Simulation summary

Crystal & Space group & Case & Method & Remark & Surface formation energy [J m⁻²] \\
\hline
SrAl & P6₃/mmc, no. 194 & (101̄0) surface plane, d_slab = 3.9 Å & HSE06 & doubtful: it includes the strain energy of another functional's geometry & 0.80 \\
ZrCu3 & P63/mmc & (0001) surface, 8.4 Å film & WC & doubtful: it includes the strain energy of another functional's geometry & 2.12 \\
Pt₅NiCu₄ & P4/mmm, no. 123 & (1 1 0) surface plane, d_slab = 3.8 Å & MACE-MPA-0 (machine-learned potential) & - & 1.76 \\
Rb2ZrCl4Br2 & I4/m & (101) surface, 17.9 Å film & PBEsol & - & 0.06 \\
CuInSn & P4₂/mmc, no. 131 & (1 0 1) surface plane, d_slab = 10.9 Å & MACE-MPA-0 (machine-learned potential) & - & 0.46 \\
GaSiO₃ & P3̄1m, no. 162 & (101̄0) surface plane, d_slab = 8.1 Å & PBEsol & - & 1.34 \\
La₂NiGaSi₂ & Imm2, no. 44 & (1 0 0) surface plane, d_slab = 4.1 Å & HSE03 & doubtful: it includes the strain energy of another functional's geometry & 1.25 \\
tantalum arsenide & P6₃/mmc, no. 194 & (101̄0) surface plane, d_slab = 17.3 Å & r2SCAN & - & 1.60 \\
orthorhombic perovskite sodium iron trifluoride & - & (0 0 1) surface plane, d_slab = 8.1 Å & r2SCAN & - & 0.56 \\
B19 WIr & - & (1 1 0) surface plane, d_slab = 8.2 Å & r²SCAN+SOC & - & 3.52 \\
Y₂PdGa & P4/mmm, no. 123 & (1 1 0) surface plane, d_slab = 12.4 Å & HISS & doubtful: it includes the strain energy of another functional's geometry & 1.14 \\
Mg2Zn3S3Te2 & R3m & (11-20) surface, 6.1 Å film & PET-OMAD-S (machine-learned potential) & - & 0.40 \\
CoCu₇ & P2₁/m, no. 11 & (0 1 0) surface plane, d_slab = 3.7 Å & HSE06 & doubtful: it includes the strain energy of another functional's geometry & 1.50 \\
Ba₃Mg₂ & P4/mmm, no. 123 & (1 0 1) surface plane, d_slab = 8.4 Å & HSE06 & doubtful: it includes the strain energy of another functional's geometry & 0.45 \\
SrPb₂Te₃ & P3̄m1, no. 164 & (112̄0) surface plane, d_slab = 11.5 Å & LAK & doubtful: it includes the strain energy of another functional's geometry & 0.44 \\
In3Ga2As4Sb & Cm & (010) surface, 8.5 Å film & r²SCAN+SOC & doubtful: it includes the strain energy of another functional's geometry & 0.55 \\
GaAl₂As₃ & P3m1, no. 156 & (112̄0) surface plane, d_slab = 6.0 Å & PBEsol+D3 & doubtful: it includes the strain energy of another functional's geometry & 1.01 \\
ScAuAg & I4mm, no. 107 & (1 1 0) surface plane, d_slab = 7.4 Å & r²SCAN+SOC & doubtful: it includes the strain energy of another functional's geometry & 1.22 \\
Au₄Al & I4/m, no. 87 & (1 1 0) surface plane, d_slab = 10.2 Å & PBEsol & - & 0.97 \\
chromium diarsenide & C2/m, no. 12 & (1 1 0) surface plane, d_slab = 8.8 Å & PBEsol & doubtful & 1.17 \\
MgCdHgS₃ & Imm2, no. 44 & (0 1 0) surface plane, d_slab = 10.3 Å & LDA & doubtful: it includes the strain energy of another functional's geometry & 0.51 \\
YPdAuAg & I-4m2 & (100) surface, 8.3 Å film & r²SCAN+SOC & doubtful: it includes the strain energy of another functional's geometry & 1.19 \\
Nb₃In & P4/mmm, no. 123 & (1 1 0) surface plane, d_slab = 7.2 Å & PBEsol & - & 2.01 \\
RuPdAs & F-43m & (110) surface, 8.1 Å film & PBEsol & - & 1.61 \\